Simulation summary

| Crystal | Space group | Theory | Volumetric mass density [g/cm3] | E_hull (compound itself excluded from the hull) [meV per atom] | Atomization energy per atom [eV atom⁻¹] | N(EF) [per eV per atom] |
|---|---|---|---|---|---|---|
| La2Rh2Zn | C2/c | r²SCAN | 8.29 | 22 | 4.77 | 0.51 |